Simulation summary

1. interstitial H in a stack of amorphous HfO2 sandwiched between TiN(001) electrodes, in the electrode, 3.2 Å from interface 1, 8.6×10¹³ cm⁻²: DFT-r2SCAN (remark: one site in one model; only its sign was checked against measurements) change in the barrier to electrons at the gate electrode (positive when the effective work function goes up) 0.00 eV